Compound & Space group & Case & Functional & Remark & Result & expt. \\
\hline
La2ScAlO6 & R-3 & under uniaxial strain of -0.5% in the [1-100] direction & PBEsol & - & calculated smallest direct gap 4.072 eV & - \\
PdSiC & F-43m & - & PET-OMat-S (machine-learned potential) & without LO-TO splitting & highest-frequency Γ mode without LO–TO splitting 294 cm-1 & - \\
NiZnSn2 & P-3m1 & -3% biaxial strain in the (0001) plane & PBE & - & (0001) out-of-plane strain 2.234 % & - \\
LiCdF3 & Pm-3m & - & PBE & - & mean atomic volume 17.2 Å³/atom & - \\
ScPS4 (scandium thiophosphate) & I-4 & - & PET-OMAD-S (machine-learned potential) & without LO-TO splitting & highest-frequency Γ mode without LO–TO splitting 537 cm-1 & - \\
MgZnSe2 & P4/mmm & - & PET-OMAD-S (machine-learned potential) & - & Voigt–Reuss–Hill shear modulus 39.26 GPa; Young's modulus (Voigt–Reuss–Hill average) 99.22 GPa; elastic modulus C11 122.0 GPa; elastic modulus C12 47.32 GPa; elastic modulus C13 40.34 GPa; elastic modulus C33 129.2 GPa & - \\
Ga3AsSb2 & I-4m2 & - & PET-OMAD-S (machine-learned potential) & - & mean atomic volume 26.5 Å³/atom & - \\
ordered W0.25Mo0.75Te2 & Pm & external pressure of 2 GPa & PBE+D3(BJ) & - & a-axis lattice constant 6.277 angstrom; b lattice parameter 3.444 angstrom; lattice constant c 13.00 angstrom; volumetric mass density 8.851 g/cm3; nearest-neighbor distance averaged over all atoms 2.715 angstrom; d_min(W–first shell) 2.694 angstrom & - \\
SrAg2Si2 & I4/mmm & under biaxial strain of +3% in the (001) plane, other dimensions fixed & PBEsol & - & DOS within ~0.2 eV of E_F 0.318 states/eV per atom; ΔE vs. the undeformed cell 17.97 meV per atom; average in-plane normal stress (+ tensile, − compressive) 4.599 GPa & - \\
Ba4SrCr5O14 & P-3m1 & - & r2SCAN & - & total magnetic moment per atom 0.00 μB per atom & - \\
HfRhGe & P-62m & +3% biaxial strain in the (10-10) plane & PBEsol & - & DOS within ~0.2 eV of E_F 0.605 states/eV per atom; ΔE vs. the undeformed cell 25.04 meV per atom; average in-plane normal stress (+ tensile, − compressive) 8.203 GPa & - \\
TiTaAl6 & P4/mmm & +1% biaxial strain in the (001) plane & LDA & - & mean atomic volume 15.5 Å³/atom & - \\
IrCu & P-6m2 & at the lattice parameters of CoCu & PBEsol & - & DOS within ~0.2 eV of E_F 0.863 states/eV per atom; ⟨v_F⟩ 3.971 10⁵ m/s; isotropically averaged Drude plasma energy 7.608 eV; in-plane Drude plasma frequency 8.381 eV; unscreened plasma frequency along c 5.759 eV; product of resistivity and electron mean free path, averaged over directions 5.419 10⁻¹⁶ Ω m² & - \\
HfZr4C2N3 & R-3m & under uniaxial strain of +2.4% in the [0001] direction & r2SCAN+rVV10 & - & DOS within ~0.2 eV of E_F 0.247 states/eV per atom & - \\
Ta2Si (ditantalum silicide) & I4/mcm & - & LDA & - & mean atomic volume 15.5 Å³/atom & - \\
C49 TiSi2 & Cmcm & +0.75% biaxial strain in the (001) plane & PBEsol & - & calculated band gap E_g 0.00 eV & unstrained TiSi2 (C49, Cmcm): band gap 0 eV (metallic, no gap) \\